CuAuTe (space group C2/m) by r2SCAN+rVV10 -> DOS(E_F) (with SOC) 0.18 per eV per atom
orthorhombic CrAu3 (space group Pmmn) by r2SCAN -> DOS(E_F) (with SOC) 0.29 per eV per atom